Simulation summary

[r²SCAN shifted to the HSE06 gap] Ca3In2O12Si3 (space group Ia-3d): E_onset (direct absorption, α = 10/μm) = 6.89 eV, linear absorption coefficient (direct transitions, 589 nm) = 0.00 per μm, ideal solar conversion efficiency of a 0.5 micron thick PV cell without phonon-assisted absorption = 0.0 %
[r²SCAN shifted to the HSE06 gap] Na3Ga3Te2O12 (space group Ia-3d): E_onset (direct absorption, α = 10/μm) = 5.07 eV, linear absorption coefficient (direct transitions, 589 nm) = 0.00 per μm, ideal solar conversion efficiency of a 0.5 micron thick PV cell without phonon-assisted absorption = 0.0 %